{"formula": "hydrogenated amorphous SiC with 42 atomic percent hydrogen (simulated as Si40C44H60)", "case": "reaction Si-Si + H2 → Si-H + H-Si of one molecule with one Si-Si bond, at one 2.49 Å bond picked for a low product, with the attacked Si bonded to 3 C and 1 Si, and the leaving Si to 1 H, 2 C and 1 Si at angles of 96°, 107° and 119° to the bond", "xc": "r²SCAN+rVV10", "remark": "the glass is a bond-switching model", "zero-point contribution to the precursor-state energy (referenced to the gas-phase molecule and pristine glass) [eV]": 0.18, "ZPE correction to ΔE_rxn (relative to the separated gas molecule and glass) [eV]": 0.21}
{"formula": "a-Si2N2O", "case": "reaction Si-O + NH3 → Si-NH2 + H-O of one molecule with one Si-O bond, scission of a representative 1.64 Å bond, with 1 O and 3 N around the attacked silicon and 2 Si subtending 114° at the leaving oxygen", "xc": "r²SCAN+rVV10", "remark": "a learned potential made the glass; other bonds change too", "zero-point contribution to the precursor-state energy (referenced to the gas-phase molecule and pristine glass) [eV]": 0.19}
{"formula": "a-GeSe2", "case": "reaction Se-Se + HF → Se-F + H-Se of one molecule with one Se-Se bond, at one 2.31 Å bond picked as typical, with the attacked Se bonded to 1 Se and 1 Ge, and the leaving Se to 1 Se and 1 Ge at an angle of 100° to the bond", "xc": "r²SCAN+rVV10", "remark": "a learned potential made the glass", "zero-point contribution to the precursor-state energy (referenced to the gas-phase molecule and pristine glass) [eV]": 0.04}
{"formula": "a-Si4O5N2", "case": "reaction Si-N + H2O → Si-OH + H-N of one molecule with one Si-N bond, N bound to 3 Si is displaced from Si with 2 O and 2 N ligands, at a single representative 1.73 Å bond forming Si–N–Si angles of 107° and 129°", "xc": "r²SCAN+rVV10", "remark": "a learned potential made the glass; other bonds change too", "zero-point contribution to the precursor-state energy (referenced to the gas-phase molecule and pristine glass) [eV]": 0.13}
{"formula": "a-ZrSiO4", "case": "reaction Zr-O + H2O → Zr-OH + H-O of one molecule with one Zr-O bond, one 2.02 Å bond screened for low product energy, nearest neighbours 6 O for the attacked Zr and 3 Zr for the leaving O, whose remaining bonds lie 92° and 159° from this one", "xc": "r²SCAN+rVV10", "remark": "a learned potential made the glass; other bonds change too", "zero-point contribution to the precursor-state energy (referenced to the gas-phase molecule and pristine glass) [eV]": 0.13}
{"formula": "a-La2Si2O7", "case": "reaction Si-O + H2O → Si-OH + H-O of one molecule with one Si-O bond, at one typical 1.59 Å bond of the attacked SiO4 unit, leaving O shared by 1 Si and 2 La, its other bonds at 95° and 119° to this one", "xc": "r²SCAN+rVV10", "remark": "a learned potential made the glass; other bonds change too", "zero-point contribution to the precursor-state energy (referenced to the gas-phase molecule and pristine glass) [eV]": 0.13}
{"formula": "a-Al2SiO5", "case": "reaction Si-O + H2O → Si-OH + H-O of one molecule with one Si-O bond, at one typical 1.66 Å bond of the attacked SiO4 unit, leaving O shared by 1 Si and 2 Al, its other bonds at 106° and 116° to this one", "xc": "r²SCAN+rVV10", "remark": "a learned potential made the glass; other bonds change too", "zero-point contribution to the precursor-state energy (referenced to the gas-phase molecule and pristine glass) [eV]": 0.16}
{"formula": "hydrogenated amorphous silicon nitride (SiN:H) with 20% H (modelled as Si44N62H26)", "case": "reaction Si-N + H2 → Si-H + H-N of one molecule with one Si-N bond, at one 1.71 Å bond picked as typical, with the attacked Si bonded to 4 N, and the leaving N to 3 Si at angles of 117° and 126° to the bond", "xc": "r²SCAN+rVV10", "remark": "the glass is a bond-switching model", "zero-point contribution to the precursor-state energy (referenced to the gas-phase molecule and pristine glass) [eV]": 0.13}